Simulation summary

Zn replacing Co at the coincident-site interface formed by Si-terminated CoSi2(111) and β-Si3N4(0001), most stable site, solute coverage 1 atom per 0.49 nm², 4:1 coincidence cell, 0° rotation, Si3N4 strained -1.2% and -1.2%; r2SCAN meta-GGA (remark: an idealized interface, with no sites tried inside the Si3N4); shortest Zn–Si interatomic distance involving the solute: 2.42 Å; QTAIM charge of the Zn solute: -0.12 e; zinc solute atomic volume from Voronoi analysis: 14.6 Å³